First-principles data

When the etch step (*O)3SiF + HF(g) → (*O)2SiF2 + *OH (HF breaking the Si-O back bond) on α-cristobalite SiO<sub>2</sub>(101) surface with 4.9 NH<sub>2</sub> groups per nm² (1.63 nm² surface cell) is calculated with rev-vdW-DF2//r2SCAN+rVV10 (remark: not checked against measurements; the surface is metastable, as it has a lower form), the ΔE<sub>ads</sub> prior to reaction (< 0 when bound) is -0.64 eV, the energy of reaction (infinitely separated reactants to product) is 0.17 eV and the energy of reaction from isolated reactants to product at the most favorable site sampled is -0.42 eV.